Simulation summary

compound; symmetry; system; theory; max. long-lived d moment (PM state) [μ_B]; maximum instantaneous local moment of a d shell [μ_B]; quasiparticle mass enhancement 1/Z
orthorhombic CoFeSi; Pnma; +2.4% equibiaxial strain in (010), other strain components zero; PBEsol+DMFT; 0.997; 1.943; 2.062